{"formula": "ZnSrGeO4", "sg": "I-4, No. 82", "xc": "HSE06 hybrid DFT", "calculated band gap [eV]": 4.77}
{"formula": "ReSr2NaO6", "sg": "I4/m, No. 87", "xc": "HSE06 hybrid DFT", "calculated band gap [eV]": 3.49}
{"formula": "BeMgGeSe4", "sg": "I-4, No. 82", "xc": "HSE06 hybrid DFT", "calculated band gap [eV]": 2.62}
{"formula": "PdNaP", "sg": "P4/mmm, No. 123", "xc": "r2SCAN meta-GGA", "calculated band gap [eV]": 0.00}